Computed values

| compound | space group | case | functional | remark | result |
|---|---|---|---|---|---|
| clean (001) surface of C54-type TiSi$_2$ | - | reaction Hf(NMe2)4 → C8H23HfN4* + H* (by C-H scission; Hf(NMe2)4 = tetrakis(dimethylamido)hafnium) at a full inhibitor layer of acetic acid (bound by AcOH → C2H3O2* + H*; 3.2 per nm²), less one molecule per cell,, A = 1.57 nm², P = 10 Pa | transition-state theory on rev-vdW-DF2//r2SCAN+rVV10 | not checked against measurements; the slab has a lower form; with estimated vibrations | activation energy of the reaction from the adsorbed state, from the local Arrhenius slope at 250 °C 1.08 eV; base-10 logarithm of the unimolecular rate constant from the adsorbed state in s⁻¹ at 250 °C 2.7; lg(k$_{rev}$/s⁻¹), T = 250 °C 10.5; log10 of the reactive sticking coefficient at 250 °C -7.6 |
| Sr$_3$In$_{11}$ | Immm, orthorhombic | crystal structure from r²SCAN, cell edges a, b, c in order of increasing length | r2SCAN + spin-orbit coupling + Boltzmann transport with a constant relaxation time | the same calculation in r2SCAN missed its lab check on Hall coefficients for a constant mean free path; a component's sign depends on the scattering that is assumed | low-field ordinary Hall constant at 295 K for a field applied along the a direction (positive if hole-like) 4.86 ×10⁻¹⁰ m³/C; low-field ordinary Hall constant at 295 K for a field applied along the b direction (positive if hole-like) 6.17 ×10⁻¹⁰ m³/C; normal Hall coefficient at 295 K in a weak magnetic field parallel to c (negative for n-type conduction) 1.33 ×10⁻¹⁰ m³/C; directional mean of the ordinary Hall coefficient for ω$_{cτ}$ ≪ 1 at 295 K (R$_H$ < 0 for electrons) 4.12 ×10⁻¹⁰ m³/C |
| reaction MoCp2* → Mo(Cp)* + (Cp)* on Si-terminated tetragonal MoSi2(112) | - | - | r2SCAN+rVV10//rev-vdW-DF2 | this method puts whole depositions too far uphill; the surface itself rearranges | ΔE$_{rxn}$ (species adsorbed separately) -1.99 eV |
| Al3Ti | I4/mmm | free-standing 1.93 nm thick (001) film, D022 structure, 9 atomic layers, both faces Al-terminated, 300 K, current along [010] | r2SCAN meta-GGA | not checked against measurements | ballistic Landauer conductance per unit width at μ − E$_F$ = -0.2 eV 10.1 G₀/nm; ballistic Landauer conductance per unit width at μ − E$_F$ = -0.1 eV 9.31 G₀/nm; ballistic Landauer conductance per unit width at μ − E$_F$ = +0.1 eV 9.04 G₀/nm; ballistic Landauer conductance per unit width at μ − E$_F$ = +0.2 eV 9.67 G₀/nm |
| gaseous GaHMeCl | - | name: chlorohydrido(methyl)gallium | B2GP-PLYP-D3(BJ)//ωB97X-D3(BJ) | not checked against measurements | adiabatic IP 9.75 eV; AEA 0.50 eV; anion vertical detachment energy 1.52 eV |
| a-SiO$_2$ surface at a coverage of 4.1 OH/nm² | - | band of the rock of CH2 bonded to C and Si (mixed with the rock of CH2 bonded to two C; the lower in wavenumber of 2 such; one mode per cell) at the reacting site after the step O-H* + Si(nPr)(OMe)3 → O-Si(nPr)(OMe)2* + MeOH, 1.5 nm² surface cell | rev-vdW-DF2 | not checked against measurements; one small patch, and a learned potential made the glass; the product may have lower forms; less sure, as it couples to atoms that were held | surface-normal component of the infrared intensity per cell 6.8 km/mol |
| amorphous Ga$_2$O$_3$ (a-Ga$_2$O$_3$) | - | Ga atom (neighbours O at 1.87, 1.87 and 1.92 Å; H at 1.56 Å; nearest metal Ga at 2.85 Å; 1.56 Å from the defect) at an O vacancy holding one H (charge -1; as H on metal; the missing O was bonded to 3 Ga; nearest metals Ga at 1.5 Å, Ga at 1.7 Å, Ga at 2.2 Å, Ga at 2.9 Å and Ga at 3.4 Å) | r2SCAN ΔSCF | not checked against measurements; a learned potential made the glass; metals trap two of the electrons, and in HSE06 such forms are almost never as stable as charge +1; includes a lasting rearrangement of the glass; without the cell's charged background, about 0.2 eV higher per unit of positive charge | E$_B$(Ga 2p) − ⟨E$_B$(Ga 2p, defect-free film)⟩ -0.39 eV |
| unimolecular decomposition of the free TaH cation to H + Ta⁺ | - | - | ωB97M-V//ωB97X-D3(BJ) | not checked against measurements; includes a large, rough spin-orbit shift; an atom's spin-orbit lowering may be too small | ΔE of dissociation at 0 K 2.71 eV |